{"compound": "α-Al2O3", "space_group": "R-3c", "system": "Tc on Al's site, charge 0, spin 1, about C1 symmetry, nucleus: Tc with 6 O at 2.00 to 2.06 Å, part of the defect and with the most spin", "method": "HSE06", "remark": "transition-metal guests' couplings missed their lab check; the orbital term is left out, and may be large", "⁹⁹Tc Fermi contact coupling [MHz]": -349, "⁹⁹Tc dipolar hyperfine constant b (A∥ = a + 2b) [MHz]": 73.6}